Simulation summary

compound & space group & system & method & remark & result \\
\hline
Pt in place of one Si atom 1.6 Å below the Ni/Si-terminated NiSi(010) surface & - & axes b < a < c & r²SCAN+rVV10 on rescaled rev-vdW-DF2 geometries & the same calculation in rev-vdW-DF2 missed its lab check on pure metals; a host atom moved far off its site & substitution energy of Pt for Si relative to bulk Pt and bulk Si 0.56 eV; energy of the impurity at this site relative to the same kind of site 5.0 Å deep (negative means more stable here) -1.05 eV \\
(Mg, Sn)-codoped w-AlN with Mg on 12.5% and Sn on 12.5% of cation sites & - & zero pressure, one Al$_{36}$Mg$_6$Sn$_6$N$_{48}$ SQS & r²SCAN+rVV10 & - & volume per cation site 22.33 Å^3; c/a 1.597; average internal structural parameter u 0.3827 \\
non-crystalline InGaZnO$_4$ formed by cooling at 3 kelvin per picosecond & - & H atom (of a hydroxyl; nearest O at 0.990 and 1.76 Å; its O has In at 2.17 Å (which has 6 O), In at 2.18 Å (6 O), In at 2.37 Å (4 O)) at interstitial H (charge -1; as a hydroxyl; nearest metals Zn at 2.2 Å, In at 2.6 Å, Ga at 2.6 Å, In at 2.7 Å and In at 2.8 Å) & HSE06 on r²SCAN geometries & such values missed their lab check, which had only other elements; a learned potential made the glass; metals trap two of the electrons, and in HSE06 such forms are almost never as stable as charge +1; includes a lasting rearrangement of the glass & ²H quadrupolar coupling constant (C_Q) 0.217 MHz; η (EFG) 0.10 \\
Rh & Fm-3m & randomly placed interstitial C atoms, 12.0 per 100 lattice sites, atoms at rest, averaged over directions & LDA + Kubo-Greenwood on PBEsol geometries & not checked against measurements & ρ$_{res}$ 18.2 μΩ·cm; ρ$_{res}$/c (c = defect concentration) 1.5 μΩ cm per % of sites \\
individual Ru adatom on Ti(0001) at +3% (tensile) in-plane biaxial strain & - & - & transition-state theory on PBEsol & not checked against measurements & adatom hop rate per path along the easy diffusion direction at 25 °C 4.8e+06 s⁻¹; adatom hop rate per path along the easy diffusion direction at 100 °C 6.7e+07 s⁻¹; adatom hop rate per path along the easy diffusion direction at 250 °C 1.4e+09 s⁻¹; adatom hop rate per path along the easy diffusion direction at 400 °C 7.2e+09 s⁻¹ \\
amorphous In-Ga-Zn-O (In:Ga:Zn = 1:3:2) & - & H atom (of a hydroxyl; nearest O at 1.000 and 1.54 Å; its O has Zn at 2.00 Å (which has 4 O), Zn at 2.06 Å (4 O), In at 2.26 Å (5 O)) at interstitial H (charge +1; as a hydroxyl; nearest metals Zn at 2.5 Å, In at 2.5 Å, Ga at 2.5 Å, Zn at 2.6 Å and In at 2.7 Å) & LAK on r²SCAN geometries & such values missed their lab check, which had only other elements; a learned potential made the glass & ²H quadrupolar coupling constant (C_Q) 0.182 MHz; η (EFG) 0.07 \\
amorphous HfO$_2$ film surface carrying 6.7 fluorine atoms per nm² & - & reaction Hf* + 4 F* + HI(g) → Hf vacancy + HfF3I(g) + HF(g) at a top Hf atom (originally bonded to 5 F and 1 O), 1.19 nm² surface cell & HSE06-D3(BJ)//r²SCAN+rVV10 & r2SCAN+rVV10 missed its lab check on which materials etch; one patch of a glass that a learned potential made; the surface is metastable, as it has a lower form & overall energy of reaction per atom etched 4.20 eV \\
bcc Mo(110) / L12 Al3Li(111) junction & - & stacking listed from the bottom, 12:3 coincidence supercell, up to 2.5% strain, close-packed rows aligned & r²SCAN & this method missed its lab check; an idealized interface & W$_{ad}$ of the Mo/Al$_3$Li interface with Mo below 3.64 J/m2 \\
Ti(NEtMe)4 adsorbed on α-cristobalite SiO2(101) with 4.9 single silanols per nm² & - & coverage 0.61 per nm², intact & r²SCAN+rVV10 & at best metastable, as a reacted form is lower in r2SCAN+rVV10 & substrate deformation energy E$_{def}$,sub 0.32 eV; deformation energy of the adsorbate 0.26 eV; adsorbate-slab interaction energy, excluding deformation energies -1.83 eV; nonlocal vdW term of the adsorption energy -0.62 eV \\
clean α-Al$_2$O$_3$(0001) & - & O atom (in C5H7O2; bonded to C, and to Al of the surface; accepting an H bond from O; one of 2 alike) of reacted acetylacetone (enol) (split into C5H7O2 (on Al) and H (on O)), adsorbed at an areal density of 0.73/nm² & HSE06 ΔSCF on r²SCAN+rVV10 geometries & other products may be lower & O 1s XPS peak position on a binding-energy scale zeroed at the adsorbate-free surface's vacuum level and calibrated with one measured line 537.37 eV; XPS chemical shift of O 1s from the substrate component 2.14 eV \\
fluorinated β-phase Ga$_2$O$_3$(010) with 11.6 F per square nanometre & - & ligand transfer F* + SiCl4 → Cl* + SiFCl3, which hands Cl to a top Ga atom (originally bonded to 3 F and 2 O; already with 2 Cl in place of as many F), 1.37 nm² surface cell & RPBE//r²SCAN+rVV10 & r2SCAN+rVV10 missed its lab check on barriers; other bonds change too; the surface is metastable, as it has a lower form & reverse activation energy from the adsorbed products 2.83 eV \\
gas-phase reaction CoCp(CO)(py) → CoCp(py) + CO & - & py: pyridine & r²SCAN-D4//PBE0-D3(BJ) & this method missed its lab check; a ground state's spin is unsure & BDE at 298 K 137.9 kJ/mol \\
polar orthorhombic (Pca21) HfO$_2$ with Sc on 3.12% of the cation sites and F on 1.56% of the anion sites & - & zero external stress, single Hf$_{31}$ScO$_{63}$F SQS cell, concerted ferroelectric switching by O migration across the cation layers via Pbcm & HSE06 on r²SCAN+rVV10 geometries & - & calculated energy band gap (at the transition state) 5.88 eV \\
gas-phase dissociation GeF4(NCMe)⁻ (in loosely held pieces) → GeF3(NCMe) + F⁻ & - & NCMe: acetonitrile & ωB97M-V//ωB97X-D3(BJ) & not checked against measurements & dissociation energy D_0 3.58 eV \\
gaseous BHBr2 & - & - & PBE0-D3(BJ) & - & dipole moment μ 0.33 D; HOMO level -8.51 eV; calculated HOMO/LUMO gap, ΔE$_H$-L 6.48 eV; zero point energy 36.2 kJ/mol; standard absolute molar entropy, 298 K 291 J/(mol K); strongest IR band position (harmonic) 1037 cm⁻¹ \\
Ti$_5$Si$_3$ & P6$_3$/mcm & vacancy-mediated Ta diffusion, substituting for Ti, as a complex with a vacant Ti site & optB86b-vdW on r²SCAN geometries & not checked against measurements & binding energy of the solute–vacancy pair (positive values mean binding) 0.03 eV \\